We ran GGA-PBEsol on RhAl3 (C2/c, monoclinic) and found that its Debye temperature from elastic wave velocities is 394.0 K.
When PdAuCu (I4mm) is calculated with GGA-PBEsol, the Debye temperature from elastic wave velocities is 243.3 K.
We ran HSE on ScPtGa (P-6m2) and found that its Debye temperature from elastic wave velocities is 272.3 K.
When CaPtBr6 (R-3) is calculated with GGA-PBEsol, the Debye temperature from elastic wave velocities is 164.2 K.
We ran MACE-MPA-0 (machine-learned potential) on Cs4Sr4AsPBi2 (I4mm, tetragonal) and found that its Debye temperature from elastic wave velocities is 126.9 K.
When Na2MgZnAs2 (P-4m2, tetragonal) is calculated with GGA-PBEsol, the Debye temperature from elastic wave velocities is 275.6 K.
We ran GGA-PBEsol on YScRuAg (P4mm, tetragonal) and found that its Debye temperature from elastic wave velocities is 292.7 K.
When CdZn5S5Se (P3m1) is calculated with GGA-PBEsol, the Debye temperature from elastic wave velocities is 308.4 K.
We ran PET-OMAD-S (machine-learned potential) on GaAl5P6 (Pmm2, orthorhombic) and found that its Debye temperature from elastic wave velocities is 488.7 K.
When Ge3CO8 (C2, monoclinic) is calculated with r²SCAN, the Debye temperature from elastic wave velocities is 326.1 K.
When Ga2AlAsN2 (P3m1, trigonal) is calculated with GGA-PBEsol, the Debye temperature from elastic wave velocities is 390.0 K.
When Ga6PSb5 (Pmm2, orthorhombic) is calculated with GGA-PBEsol, the Debye temperature from elastic wave velocities is 268.4 K.